Computed values

Within DD-RSH-CAM, a Hf dopant on an Al site in luzonite AlAs4Ga3 [No. 215] (ordered phase of the alloy) (remark: this method missed its lab check) is found to have an upper limit of the stable charge-state range of 1 e and a lowest thermodynamically stable charge state of 0.00 e. Within DD-RSH-CAM, a P dopant on an O site in tetragonal zirconium silicate [No. 141] (remark: this method missed its lab check) is found to have an upper limit of the stable charge-state range of 7 e and a lowest thermodynamically stable charge state of -1 e. Within HSE06, a Mo dopant on a Zn site in cubic MgSe8Zn7 [No. 216] (ordered-alloy cell, site 4b, Se coordination number 4, mean interatomic distance to these Se atoms 2.47 Å) is found to have an upper limit of the stable charge-state range of 2 e. Within DD-RSH-CAM, an Ir dopant on a Li site in ferroelectric lithium niobate [No. 161] (remark: a further charge may be stable; the carriers may be the host's own; a charge may not be stable) is found to have an upper limit of the stable charge-state range of 6 e.